First-principles data

| formula | case | theory | R(Cl-As) in the transition-state geometry, new bond [Å] | R(H-As) in the transition-state geometry, new bond [Å] | R(Cl-H) in the transition-state geometry, bond broken [Å] | lower-bound estimate of the transition structure's imaginary frequency [cm-1] |
|---|---|---|---|---|---|---|
| clean GaAs(111)B-2×2 | reaction HCl(g) → Cl* + H* (dissociative adsorption) at two atoms of one trimer (bare As and bare As), 1.66 nm² cell | r2SCAN+rVV10 | 2.94 | 1.53 | 2.19 | 430 |